DFT results

r2SCAN gives WC-type ZrS (remark: without LO-TO splitting) a highest zone-center phonon frequency of 322 cm⁻¹. PET-OMAD-S (machine-learned potential) predicts that In2AsP (space group P-4m2) (+2% uniaxial strain along [001]) has a lowest optical phonon at the zone centre (negative if imaginary) of 60.08 cm⁻¹.